SiO2 (space group C2221), (110) surface, 13.0 Å film by PBE (remark: doubtful: it includes the strain energy of another functional's geometry) -> surface energy per unit area 1.8 J m⁻²; vs experiment: SiO2 (amorphous): mean surface energy = 0.26 J/m² (siloxane (Si-O-Si) surface)
AlBN2 (space group P3m1), (11-20) surface, 8.6 Å film by SevenNet-l3i5 (machine-learned potential) -> surface energy per unit area 0.7 J m⁻²
AlN (space group F-43m), (110) surface, 9.3 Å film by LDA -> surface energy per unit area 2.6 J m⁻²
RhCuAl₄ (100) surface (space group I422, no. 97), 12.1 Å thick film by PBEsol (remark: doubtful: it includes the strain energy of another functional's geometry) -> surface energy per unit area 1.7 J m⁻²
rock-salt ZrN (001) surface (space group Fm3̄m, no. 225), 9.1 Å thick film by rVV10 (remark: doubtful: it includes the strain energy of another functional's geometry) -> surface energy per unit area 1.7 J m⁻²
MoMn (010) surface (space group Cmmm, no. 65), 10.6 Å thick film by MACE-MPA-0 (machine-learned potential) -> surface energy per unit area 2.6 J m⁻²
TiPdSi₂ (010) surface (space group P2₁/m, no. 11), 5.3 Å thick film by PBE -> surface energy per unit area 1.4 J m⁻²
LaAsTe (010) surface (space group Pnma, no. 62), 4.1 Å thick film by PBEsol+D3 (remark: doubtful: it includes the strain energy of another functional's geometry) -> surface energy per unit area 1.0 J m⁻²
TaNbP₂ (110) surface (space group Pmm2, no. 25), 8.2 Å thick film by PBEsol -> surface energy per unit area 2.6 J m⁻²
monoclinic Ni₃Se₄ (001) surface, 5.3 Å thick film by r2SCAN -> surface energy per unit area 0.7 J m⁻²
Na3N (space group P6/mmm), (11-20) surface, 8.9 Å film by SevenNet-l3i5 (machine-learned potential) -> surface energy per unit area 0.2 J m⁻²
RuPd₂NiGe₂ (001) surface (space group P4̄m2, no. 115), 13.0 Å thick film by PBE -> surface energy per unit area 1.2 J m⁻²
bronze-phase TiO₂ (110) surface, 3.6 Å thick film by PBE -> surface energy per unit area 0.5 J m⁻²; vs experiment: TiO2 (rutile, P42/mnm): mean surface energy = 2.2 J/m² (surface enthalpy)
Ga₂AsSb (112̄0) surface (space group P3m1, no. 156), 6.3 Å thick film by PBE -> surface energy per unit area 0.4 J m⁻²
InGa2N3 (space group Cmc21), (100) surface, 14.9 Å film by PBEsol -> surface energy per unit area 1.7 J m⁻²
vacancy-ordered double perovskite Rb₂TiCl₆ (111) surface, 11.8 Å thick film by PBEsol (remark: doubtful: it includes the strain energy of another functional's geometry) -> surface energy per unit area 0.1 J m⁻²